With r2SCAN+U, we obtain for tetragonal CuK3O2 [P41212, #92] an energy of formation of -1.23 eV per atom.
Calculations on monoclinic Ge2OsTe2 [P21/c, #14] with r2SCAN+rVV10 yield an energy of formation of 0.07 eV per atom.